compound  functional  remark  result
reaction of adsorbed Al(CH3)3Cl with adsorbed RhCl2 to form adsorbed Al(CH3)2Cl and Rh(CH3)Cl2 on Rh(111)  harmonic transition-state theory on optB88-vdW//rev-vdW-DF2  the same calculation in rev-vdW-DF2 missed its lab check on barriers; a pose with a barely broken bond is lower; only an estimate, as no saddle converged; further bonds break past the saddle  common logarithm of the rate constant of the forward reaction in s⁻¹ per site, at 200 °C and unit coverages 10.6; common logarithm of the rate constant of the forward reaction in s⁻¹ per site, at 300 °C and unit coverages 10.9; common logarithm of the rate constant of the forward reaction in s⁻¹ per site, at 400 °C and unit coverages 11.0
*Ta(NH3)Br → *Ta(HBr)(NH2) on ε-TaN(10-11) (N-terminated)  harmonic transition-state theory on r2SCAN+rVV10//rev-vdW-DF2  the same calculation in rev-vdW-DF2 missed its lab check on barriers  log10(k1/s⁻¹), forward step, T = 200 °C -7.3; log10(k1/s⁻¹), forward step, T = 300 °C -3.7; log10(k1/s⁻¹), forward step, T = 400 °C -1.1; log10 of the reverse rate coefficient in s⁻¹ at 300 °C 9.7